Computed values

ωB97X-D3(BJ) gives the gas-phase addition CrO2Cl2 + NH3 → Cr(NH2O)(OH)Cl2 a separation in the product of the hydrogen and nitrogen atoms whose bond was cleaved of 3.66 Å, a product Mayer bond order for the broken hydrogen–nitrogen bond of 0.00, a r_H–O (new bond, product geometry) of 0.97 Å, a MBO of the newly formed H–O bond in the product of 0.92, a r_N–O (new bond, product geometry) of 1.39 Å and a MBO of the newly formed N–O bond in the product of 0.97.
ωB97X-D3(BJ) gives the exit-channel complex of the gas-phase protolysis Mo(N(CH3)2)4 + N2H4 ⟶ Mo(N(CH3)2)3(NH2NH) + HN(CH3)2 (spin singlet) a H–N distance (bond formed in the reaction) of 1.02 Å and a Mayer bond order of the H–N bond formed in the reaction of 0.91.
ωB97X-D3(BJ) gives the transition state of the gas-phase protolysis W((CH3)3CN)2(N(CH3)2)2 + N2H4 → W((CH3)3CN)2(N(CH3)2)(NH2NH) + HN(CH3)2 (singlet path) a length of the forming H–N bond of 1.30 Å and a Mayer bond order of the developing hydrogen–nitrogen bond of 0.44.
ωB97X-D3(BJ) predicts that the transition state of the gas-phase protolysis Al(N(CH3)2)3 + PH3 → Al(N(CH3)2)2(PH2) + HN(CH3)2 (on the S = 0 spin surface) has a length of the forming H–N bond of 1.41 Å and a Mayer bond order of the developing hydrogen–nitrogen bond of 0.28.